First-principles data

zinc-blende boron nitride, C$_{B}$, charge 0, spin 1/2, about C3v symmetry, nucleus: B with 4 N at 1.55 to 1.56 Å, 2.35 Å from the atom with the most spin, mean of 3 alike | PBEsol on HSE06 geometries (remark: this charge is never the stable one) | isotropic ¹¹B hyperfine coupling constant 15.2 MHz | dipolar hyperfine coupling T of ¹¹B (A∥ = a$_{iso}$ + 2T) 0.91 MHz | C$_Q$(¹¹B) 0.27 MHz | site spin magnetisation (Voronoi-cell integration) 0.020 electrons